Simulation summary

formula & space group & system & theory & remark & result \\
\hline
ZrTiSiGe & Pmm2 & under uniaxial strain of -1.5% in the [100] direction & GGA-PBEsol & - & largest Ge–ligand distance in the first coordination shell 3.010 Å; average lateral strain 0.496 % \\
Sn$_{3}$Ge$_{2}$ & P4/mbm & ε = +1% along [110], all other strain components zero & r²SCAN & doubtful & largest Ge–ligand distance in the first coordination shell 3.311 Å \\
Ge$_{2}$N$_{2}$O & Imm2 & under uniaxial strain of -1.5% in the [010] direction & GGA-PBE & - & largest Ge–ligand distance in the first coordination shell 1.864 Å; average lateral strain 0.273 % \\
CoPtGeSi & Pm & -0.75% biaxial strain in the (001) plane & GGA-PBE & - & largest Ge–ligand distance in the first coordination shell 2.840 Å; out-of-plane strain normal to (001) 0.750 % \\
CoGe2 & Cmce & - & GGA-PBEsol & - & largest Ge–ligand distance in the first coordination shell 2.980 Å \\
ZrVSiGe & Pmm2 & -1.2% (001) biaxial strain & GGA-PBEsol & - & largest Ge–ligand distance in the first coordination shell 2.857 Å; out-of-plane strain normal to (001) 1.838 % \\
Pb$_{2}$GeSi$_{5}$ & Cmm2 & under uniaxial strain of +1.6% in the [001] direction & GGA-PBE & - & largest Ge–ligand distance in the first coordination shell 2.705 Å; average lateral strain -0.456 % \\
TiNbGe2Si2 & C2 & -1.6% biaxial strain in the (100) plane & GGA-PBE & - & largest Ge–ligand distance in the first coordination shell 3.306 Å; out-of-plane strain normal to (100) 0.715 % \\
PtCo$_{3}$GeSi$_{3}$ & Pm & -1.2% (001) biaxial strain & GGA-PBE & - & largest Ge–ligand distance in the first coordination shell 2.758 Å; out-of-plane strain normal to (001) 1.122 % \\
W$_{5}$Ge$_{3}$Si$_{7}$ & Fmm2 & - & GGA-PBE & - & largest Ge–ligand distance in the first coordination shell 2.717 Å \\
Ge$_{2}$SiC & Pmm2 & - & GGA-PBE & - & largest Ge–ligand distance in the first coordination shell 2.515 Å \\
Pt2Ni6GeSi7 & Pm & -2% biaxial strain in the (001) plane & GGA-PBE & - & largest Ge–ligand distance in the first coordination shell 2.792 Å; out-of-plane strain normal to (001) 2.147 % \\
Sn$_{2}$Si$_{3}$Ge$_{5}$ & Imm2 & +2% (001) biaxial strain & GGA-PBE & - & largest Ge–ligand distance in the first coordination shell 2.700 Å; out-of-plane strain normal to (001) -1.509 % \\
Si$_{7}$C$_{3}$Ge$_{4}$ & Imm2 & under 10 GPa & GGA-PBEsol & - & largest Ge–ligand distance in the first coordination shell 2.287 Å; volume change -7.042 % \\
Pt2NiGe2 & Amm2 & +0.5% uniaxial strain along [100] & GGA-PBE & - & largest Ge–ligand distance in the first coordination shell 2.736 Å; average lateral strain -0.256 % \\
Ge$_{2}$STe & Cm & -1% (100) biaxial strain & GGA-PBEsol & - & largest Ge–ligand distance in the first coordination shell 3.107 Å; out-of-plane strain normal to (100) 1.034 % \\
GeSi$_{2}$O$_{6}$ & C2 & -0.5% (001) biaxial strain & GGA-PBE & - & largest Ge–ligand distance in the first coordination shell 1.754 Å; out-of-plane strain normal to (001) 0.183 % \\
Ni2GeSi & P21/m & +1.2% uniaxial strain along [100] & GGA-PBEsol & - & largest Ge–ligand distance in the first coordination shell 2.782 Å; average lateral strain -0.421 % \\
Ge$_{2}$SSe$_{3}$ & C2 & +1% (100) biaxial strain & GGA-PBE & - & largest Ge–ligand distance in the first coordination shell 2.403 Å; out-of-plane strain normal to (100) -1.009 % \\
Ta$_{10}$Ge$_{3}$Si$_{3}$ & Fmm2 & under uniaxial strain of +1.6% in the [100] direction & GGA-PBE & - & largest Ge–ligand distance in the first coordination shell 2.718 Å; average lateral strain -0.445 % \\
GeSi3 & Imm2 & +1.5% biaxial strain in the (010) plane & GGA-PBEsol & - & largest Ge–ligand distance in the first coordination shell 2.455 Å; out-of-plane strain normal to (010) -0.493 % \\
Pt$_{2}$PdNiGe$_{4}$ & Pm & under 6 GPa & GGA-PBE & - & largest Ge–ligand distance in the first coordination shell 2.876 Å; volume change -3.915 % \\
Co6GeSi5 & Pmm2 & - & GGA-PBEsol & - & largest Ge–ligand distance in the first coordination shell 2.735 Å \\
PtNiGe$_{2}$ & Pmc2$_{1}$ & under uniaxial strain of -2.4% in the [010] direction & GGA-PBEsol & - & largest Ge–ligand distance in the first coordination shell 2.918 Å; average lateral strain 0.827 % \\
W2MoGe2Si4 & Cm & -3% uniaxial strain along [010] & GGA-PBEsol & - & largest Ge–ligand distance in the first coordination shell 2.700 Å; average lateral strain 0.670 % \\
Pt$_{5}$NiGe$_{3}$Si & Amm2 & under uniaxial strain of -3% in the [100] direction & GGA-PBEsol & - & largest Ge–ligand distance in the first coordination shell 2.649 Å; average lateral strain 1.405 % \\
Ge$_{4}$SSe$_{3}$ & Pmm2 & - & rev-vdW-DF2 & - & largest Ge–ligand distance in the first coordination shell 2.828 Å \\
Mg$_{2}$SnGeO$_{6}$ & Cm & -0.5% (100) biaxial strain & GGA-PBEsol & - & largest Ge–ligand distance in the first coordination shell 1.858 Å; out-of-plane strain normal to (100) 0.525 % \\
Ge$_{2}$NF & Aem2 & under 3 GPa & rev-vdW-DF2 & - & largest Ge–ligand distance in the first coordination shell 2.048 Å; volume change -4.706 % \\
HfTi3Si2Ge2 & Pm & -1.5% biaxial strain in the (001) plane & r²SCAN & - & largest Ge–ligand distance in the first coordination shell 2.990 Å; out-of-plane strain normal to (001) 1.385 % \\
GeSiO$_{4}$ & C2 & +1.6% (001) biaxial strain & GGA-PBEsol & - & largest Ge–ligand distance in the first coordination shell 1.744 Å; out-of-plane strain normal to (001) -0.226 % \\
TiVSiGe & Pm & +1.6% biaxial strain in the (010) plane & GGA-PBEsol & - & largest Ge–ligand distance in the first coordination shell 3.037 Å; out-of-plane strain normal to (010) -1.645 % \\